Within r2SCAN, HoCoIn5 [No. 123] is found to have a ⟨ε2^inter⟩ (800–2500 nm) of 30.

ZrNi2Si2 [I4/mmm] was studied in r2SCAN (remark: metallic, and in good metals electrons carry most of the heat), where its electronic thermal conductivity LσT at 300 K (Wiedemann–Franz) equals 59 W/m·K, its K/G equals 2.05, its speed of longitudinal sound waves equals 6.84 km/s, its transverse sound velocity equals 3.72 km/s, its mean acoustic wave velocity equals 4.15 km/s, its T_Debye equals 518 K and its κ_min equals 1.4 W/m·K.